compound	symmetry	functional	alloy formation enthalpy from the Imma parent compounds TaO2F and NbO2F [meV per atom]
TaNbO4F2	#44	r²SCAN	-1.699